Simulation summary

1. interstitial N at the metastable form of the Σ5 (310)[001] symmetric tilt grain boundary in θ-CuAl2, solute concentration at the boundary of 1 atom/0.91 nm²: PBEsol (remark: not checked against measurements; a lower structure may exist) segregation energy at the most stable site, relative to an interstitial site in bulk CuAl₂ (negative = favourable) -0.41 eV
2. interstitial O at the coincidence interface of Al-terminated θ-CuAl2(001) with Ti(0001), 1.08 nm² of interface per solute atom, supercell with 3:15 surface cells, rotation angle 15°, in-plane strains in Ti of 0.1% and -3.6%: PBEsol (remark: not checked against measurements; an idealized interface, with no sites tried inside the Ti; the partner has distorted; the interface was relaxed in a higher electronic state) segregation energy at the most stable site, relative to an interstitial site in bulk CuAl₂ (negative = favourable) -1.37 eV